First-principles data

| crystal | case | method | result |
|---|---|---|---|
| gaseous AlCl3(C2H4) | name: trichloro(ethylene)aluminium | ωB97M-V without VV10//ωB97X-D3(BJ) | molecular dipole moment 4.12 D |
| gaseous Zn(NH2NH)Cl | - | ωB97X-D3(BJ) | molecular dipole moment 3.53 D |
| gaseous Mn(thd)2 | thd: 2,2,6,6-tetramethyl-3,5-heptanedionato | PBE0-D3(BJ) | μ 0.00 D; HOMO eigenvalue -5.92 eV; calculated H-L gap 4.43 eV; ZPE 1481.8 kJ mol⁻¹; standard molar entropy S°_m(298 K) 842 J/(mol K); harmonic IR peak position of the most intense band 1626 cm^-1 |
| an isolated pair of neutral V and Y atoms | lowest electronic state found, positive if the Y end is positive | scalar-relativistic r²SCAN | dipole moment at a separation of 0.25 Å 1.07 D; dipole moment at a separation of 0.3 Å 1.55 D; dipole moment at a separation of 0.35 Å 1.42 D; dipole moment at a separation of 0.4 Å 1.32 D; dipole moment at a separation of 0.45 Å 0.02 D; dipole moment at a separation of 0.5 Å 1.98 D |